[r2SCAN] Li3MnO4 in Pmn21: density = 2.81 g/cm³, energy above competing phases = 2 meV/atom, cohesive energy = 4.49 eV/atom
[PBE] KLi2Bi in Fm-3m: density = 4.32 g/cm³, energy above competing phases = 65 meV/atom, cohesive energy = 2.09 eV/atom